Computed values

DFT-PBEsol predicts that FrScO₂ (francium scandium oxide) [I-42d] has a cell volume per atom of 20.9 Å³/atom.
DFT-r2SCAN predicts that FrLi₃S₂ (francium lithium sulfide) [P-3m1] (-1% equibiaxial strain in (10-10)) has a cell volume per atom of 33.3 Å³/atom.
DFT-r2SCAN gives Cs2RbKCl2F2 [P2/m] a cell volume per atom of 32.6 Å³/atom.
DFT-PBEsol predicts that V2TaNbN4 [P3m1] has a cell volume per atom of 11.5 Å³/atom.
DFT (LDA) gives stannite-type HgCu₂SiTe₄ a cell volume per atom of 27.0 Å³/atom.
DFT (LDA) predicts that Cs2GeCl2Br2 [I4/mmm] has a cell volume per atom of 32.3 Å³/atom.
DFT-HSE06 predicts that Li₄Cs₂PSb [Pmm2] has a cell volume per atom of 28.4 Å³/atom.
DFT-r2SCAN predicts that Pt₂AgB (platinum silver boride) [P-3m1] has a cell volume per atom of 14.5 Å³/atom.
DFT-r2SCAN gives ZrTiSn intermetallic [P4/nmm] a cell volume per atom of 21.0 Å³/atom.
HSE06+D3(BJ) gives Lu₃H₃I₂ClBr₃ [Cm] a cell volume per atom of 21.5 Å³/atom.
TPSS gives CaZrZnGa intermetallic [F-43m] a cell volume per atom of 20.4 Å³/atom.
DFT-PBEsol gives Ba₂SrMgO (barium strontium magnesium oxide) [P4/mmm] a cell volume per atom of 31.9 Å³/atom.
DFT (LDA) gives HgK₂Br₃Cl [Cm] (remark: doubtful: it relaxed to a cell whose proportions differ from the given one's by over 8%) a cell volume per atom of 29.5 Å³/atom.
DFT-PBEsol gives CeFeCoP₂ (cerium iron cobalt phosphide) [I-4m2] a cell volume per atom of 14.2 Å³/atom.
vdW-DF-C09 predicts that Zr4AgGa [I422] has a cell volume per atom of 20.2 Å³/atom.
r²SCAN+D3(BJ) predicts that Cd3HgZn2Se6 [P3m1] has a cell volume per atom of 26.4 Å³/atom.